DFT results

Formula  Symmetry  System  Method  Remark  Surface energy [J/m^2]
AgGeS4TlZn (100) surface  I-4  -  r2SCAN+rVV10  -  0.4
Sc-Rh-Al compound Sc2Rh3Al9  C2/c  (31-1) surface plane  r²SCAN  perhaps lowered by a distortion  1.7
LuAu7Sc6O14 (lutetium gold scandium oxide)  P63/m  (10-10) surface plane  r²SCAN  -  1.0
Mn-Ni compound MnNi2  Immm  (001) surface plane  r²SCAN  -  2.3
AlCu3LiO6Sb (100) surface  C2  -  r²SCAN  -  1.0
Fe-Pd compound Fe3Pd5  Cmmm  (110) surface plane  r²SCAN  -  1.8
BrHoO4W (010) surface  P-1  -  r²SCAN  -  0.5
Y3AgO6 (yttrium silver oxide)  P-1  (1-10) surface plane  r²SCAN  -  0.9
Ag23LiO32RuSb7 (111) surface  C2  -  r²SCAN  perhaps lowered by a distortion  0.8
KSr7V4O16TeI  P1  (001) surface  r²SCAN  -  0.1
Rb2CuVTe4 (rubidium copper vanadium telluride)  Fddd  (012) surface plane  r2SCAN+rVV10  -  0.3
Ir-Cu-Ga compound IrCuGa3  P3m1  (10-10) surface plane  r²SCAN  -  1.0